At the PET-MAD-S 1.6 (machine-learned potential) level, tetragonal AuRaSeF (No. 129) (biaxially strained by -1.5% in the (110) plane) (remark: without LO-TO splitting) shows a highest zone-center phonon frequency of 231 cm-1.

According to SevenNet-l3i5 (machine-learned potential), rhombohedral PbCdF$_{6}$ (No. 148) (at the lattice parameters of CdRhF$_{6}$) (remark: without LO-TO splitting) has a highest zone-center phonon frequency of 519 cm-1.

According to DFT-PBEsol, trigonal PbFe$_{2}$Ba$_{3}$Se$_{9}$ (No. 164) has a formation energy of -0.84 eV/atom.

At the DFT-HSE06 level, tetragonal Zn$_{2}$AgBO$_{4}$ (No. 121) shows a theoretical smallest direct gap of 3.093 eV.